Simulation summary

methylated amorphous SiO<sub>2</sub> with 2.8 × 10¹⁴ Si-CH<sub>3</sub>/cm² and 1.4 × 10¹⁴ OH/cm² (SiOCH model), triethylaluminium adsorbed on a full inhibitor layer of (dimethylamino)trimethylsilane (bound by SiMe3(NMe2) + H* → SiC3H9* + C2H7N; 0.7 per nm²), 1.45 nm² cell by transition-state theory on rev-vdW-DF2//r2SCAN+rVV10 (remark: not checked against measurements; one patch of a glass that a learned potential made; the slab may have a lower form; with estimated vibrations) -> log10 of the rate constant of molecular desorption in s⁻¹ (150 °C) 12.1
bare W(110), (cyclopentadienyl)tris(dimethylamido)hafnium adsorbed on a full inhibitor layer of HCOOH (bound by HCOOH → CHO2* + ½ H2; 7.4 per nm²), 1.48 nm² cell by transition-state theory on optB88-vdW//r2SCAN+rVV10 (remark: not checked against measurements; with estimated vibrations) -> log10 of the rate constant of molecular desorption in s⁻¹ (150 °C) 11.2